First-principles data

GaAlN2 (space group R-3m), +0.8% uniaxial strain along [0001] | PBEsol | V/N 8.9 Å^3/atom
PtRu5 (space group R32) | SevenNet-l3i5 (machine-learned potential) | bulk elastic modulus 287 GPa
BGaPSb (space group P3m1), under biaxial strain of +2% in the (0001) plane | B3PW91 | calculated electronic band gap 1.69 eV
ordered VTa0.5Nb0.5C2 (space group P4/mmm) | MACE-MPA-0 (machine-learned potential) | lowest optical phonon frequency at Γ (imaginary shown as negative) 110.1 cm^-1
sudburyite (PdSb) (space group P63/mmc) | optB88-vdW | electronic DOS in a window of about ±0.2 eV centered on the Fermi energy 0.466 states/eV per atom | average electron speed at the Fermi level 8.144 10⁵ m/s
GaN2Y (space group P-4m2) | PET-OMat-S (machine-learned potential) | VRH shear modulus G 34.48 GPa | isotropic Young's modulus in the Voigt–Reuss–Hill (VRH) scheme 94.36 GPa | C11 211.6 GPa | C12 52.48 GPa | C13 98.03 GPa | C33 156.1 GPa
Ag2TaTi (space group P-6m2) | EAM (force field) (remark: without LO-TO splitting) | highest optical phonon frequency at Γ 210 cm^-1
tetragonal H2Hf | PBEsol | bulk elastic modulus 157 GPa
ordered Sn0.25Si0.75 (space group Fmm2), +1% biaxial strain in (001), no Poisson relaxation | optB88-vdW | energy difference ΔE with respect to the unstrained lattice 2.296 meV/atom | average in-plane stress (tensile positive) 1.445 GPa
GaAlP2 (space group P-4m2), +2.4% biaxial strain in the (110) plane | PBE | harmonic mean of the directional hole effective masses 0.264 m0
AlBP2 (space group P-4m2) | PBEsol | V/N 15.7 Å^3/atom
Al2GaNP2 (space group P3m1), under biaxial strain of -2.25% in the (0001) plane | r2SCAN | a 3.525 Å | cell length c 9.100 Å | density 3.385 g/cc | average nearest-neighbor distance ⟨dNN⟩ 2.135 Å | shortest bond length from P to its first coordination sphere 2.254 Å | d_max from P to its first coordination shell 2.349 Å